crystal	symmetry	case	functional	remark	average nearest-neighbor outward relaxation at the defect site [Å]	largest host-atom relaxation distance [Å]
Pb7SeTe6	P-1	neutral Se-on-Te antisite defect (SeTe) (site 2 of 3), 28-atom cell	r2SCAN	-	-0.102	0.138
MoFeRh14	P4/mmm	neutral Fe-on-Rh antisite defect (FeRh) (site 4 of 5), 32-atom cell	r2SCAN	doubtful	-0.013	0.026